DFT results

Crystal, Case, Theory, Remark, "log10 γ (reaction probability per gas-phase collision with the surface, no blocking by the layer, 300 °C)"
reaction Rh(EtCp)(cod)* → Rh(EtCp)* + cod* on Rh(211) precovered with 1.1 (EtCp) per nm², "1.78 nm² cell, cod: 1,5-cyclooctadiene", harmonic transition-state theory on rev-vdW-DF2, "this method missed its lab check on clean surfaces' barriers; DFT didn't follow the whole path; may be too fast, as any rise to the separated fragments isn't counted", 0.0